Calculated properties

Sr5Hf3F22 in P21212
functional: r2SCAN
mean Bader charge (Sr): 1.74 e
mean Bader charge (Hf): 2.94 e
mean Bader charge (F): -0.80 e

C9H14O6 in P21, No. 4
functional: r2SCAN+rVV10
mean Bader charge (C): 0.46 e
mean Bader charge (H): 0.22 e
mean Bader charge (O): -1.20 e

lithium cerium yttrium selenide (Li4CeY3Se8) in R-3m, No. 166
functional: r2SCAN
mean Bader charge (Li): 0.91 e
mean Bader charge (Ce): 1.78 e
mean Bader charge (Y): 1.97 e
mean Bader charge (Se): -1.42 e

strontium manganese nitride (Sr8Mn3N8) in C2/m, No. 12
functional: r2SCAN
mean Bader charge (Sr): 1.43 e
mean Bader charge (Mn): 0.66 e
mean Bader charge (N): -1.68 e

intermetallic FePt6Sn in P4/mmm, No. 123
functional: r2SCAN
mean Bader charge (Fe): 1.08 e
mean Bader charge (Pt): -0.38 e
mean Bader charge (Sn): 1.22 e

cesium lead neptunium oxide (Cs4PbNp3O12) in Im-3m, No. 229
functional: r2SCAN+U
mean Bader charge (Cs): 0.85 e
mean Bader charge (Pb): 1.49 e
mean Bader charge (Np): 2.81 e
mean Bader charge (O): -1.11 e

CsPaH2Cl8 in P-1, No. 2
functional: r2SCAN+rVV10
mean Bader charge (Cs): 0.89 e
mean Bader charge (Pa): 2.67 e
mean Bader charge (H): 0.35 e
mean Bader charge (Cl): -0.53 e

Pb2AsAt in R-3m, No. 166
functional: r2SCAN+rVV10
mean Bader charge (Pb): 0.72 e
mean Bader charge (As): -0.95 e
mean Bader charge (At): -0.48 e